[DFT-r2SCAN] filled beta-Mn-type Mo3Ni2N: spectral reflectance R(λ) at 450 nm = 63 %, spectral reflectance R(λ) at 550 nm = 63 %, spectral reflectance R(λ) at 633 nm = 64 %, spectral reflectance R(λ) at 650 nm = 64 %
[DFT-r2SCAN] Zr6MnSe2 in No. 189: spectral reflectance R(λ) at 450 nm = 53 %, spectral reflectance R(λ) at 550 nm = 57 %, spectral reflectance R(λ) at 633 nm = 57 %, spectral reflectance R(λ) at 650 nm = 57 %
[DFT-r2SCAN] CaNi4Ga4 in P42/nmc: spectral reflectance R(λ) at 450 nm = 41 %, spectral reflectance R(λ) at 550 nm = 49 %, spectral reflectance R(λ) at 633 nm = 56 %, spectral reflectance R(λ) at 650 nm = 57 %
[r²SCAN+rVV10] Ca2LaN in No. 129: spectral reflectance R(λ) at 450 nm = 17 %, spectral reflectance R(λ) at 550 nm = 51 %, spectral reflectance R(λ) at 633 nm = 65 %, spectral reflectance R(λ) at 650 nm = 65 %
[DFT-r2SCAN] RhPt3Ga2 in Pmc21: spectral reflectance R(λ) at 450 nm = 53 %, spectral reflectance R(λ) at 550 nm = 57 %, spectral reflectance R(λ) at 633 nm = 62 %, spectral reflectance R(λ) at 650 nm = 62 %
[DFT-r2SCAN] Ca2LaZn2In2 in No. 166: spectral reflectance R(λ) at 450 nm = 44 %, spectral reflectance R(λ) at 550 nm = 51 %, spectral reflectance R(λ) at 633 nm = 57 %, spectral reflectance R(λ) at 650 nm = 58 %
[DFT-r2SCAN] Gd3CoNi in No. 12: spectral reflectance R(λ) at 450 nm = 50 %, spectral reflectance R(λ) at 550 nm = 53 %, spectral reflectance R(λ) at 633 nm = 54 %, spectral reflectance R(λ) at 650 nm = 54 %
[DFT-r2SCAN] IrPt2Ag in No. 166: spectral reflectance R(λ) at 450 nm = 68 %, spectral reflectance R(λ) at 550 nm = 71 %, spectral reflectance R(λ) at 633 nm = 72 %, spectral reflectance R(λ) at 650 nm = 73 %
[DFT-r2SCAN] La2Ni4CuB4 in No. 12: spectral reflectance R(λ) at 450 nm = 47 %, spectral reflectance R(λ) at 550 nm = 49 %, spectral reflectance R(λ) at 633 nm = 51 %, spectral reflectance R(λ) at 650 nm = 51 %
[DFT-r2SCAN] Ru2ZrGa in Fm-3m: spectral reflectance R(λ) at 450 nm = 39 %, spectral reflectance R(λ) at 550 nm = 53 %, spectral reflectance R(λ) at 633 nm = 49 %, spectral reflectance R(λ) at 650 nm = 48 %
[DFT-r2SCAN] MgZn4In in No. 216: spectral reflectance R(λ) at 450 nm = 87 %, spectral reflectance R(λ) at 550 nm = 90 %, spectral reflectance R(λ) at 633 nm = 91 %, spectral reflectance R(λ) at 650 nm = 91 %
[DFT-r2SCAN] SrPdSbO6 in No. 149: spectral reflectance R(λ) at 450 nm = 20 %, spectral reflectance R(λ) at 550 nm = 15 %, spectral reflectance R(λ) at 633 nm = 13 %, spectral reflectance R(λ) at 650 nm = 13 %